Calculated properties

cubic PtZrGe (110) in F-43m, film thickness 4.3 Å
functional: PET-OMat-S (machine-learned potential)
surface energy: 1.65 J/m2

CsSbO2 in C2/c, (001) surface, 9.4 Å film
functional: BLYP+D3
surface energy: 0.39 J/m2